compound & system & method & remark & binding energy (positive if bound) relative to interstitial H 7.3 Å into the bixbyite In2O3 (Fermi level at the VBM of bixbyite In2O3) [eV] & binding energy (positive if bound) relative to interstitial H 7.3 Å into the bixbyite In2O3 (Fermi level at mid-gap of bixbyite In2O3) [eV] \\
\hline
an O vacancy with added H near the interface of amorphous Al2O3 on bixbyite In2O3(001) & 0.0 Å into the bixbyite In2O3 from interface 1 & DFT-r2SCAN & one site in one model; the passivant doesn't stay bonded at the defect; a nearby site is lower; a lower state of another sort isn't counted; not checked against measurements & -0.24 & -0.24 \\